{"formula": "hydroxylated monoclinic HfO2(-111), with 2.3 terminal OH, 2.3 bridging OH and 2.3 H2O per nm²", "case": "surface Hf atom (bonded to 6 O, and to N of the adsorbate; 1.9 Å below the adsorbate-free surface's top heavy atom) beside reacted Hf(NEtMe)4 (turned into C12H33HfN4 (with H from the slab, on Hf and O)), coverage 0.76 per nm²", "xc": "HSE06 ΔSCF on r²SCAN+rVV10 geometries", "remark": "its lab check passed, but had no case like this; other products may be lower; less sure for a transition metal in a compound", "Hf 4f7/2 chemical shift referenced to the substrate's own Hf 4f7/2 line [eV]": 0.11}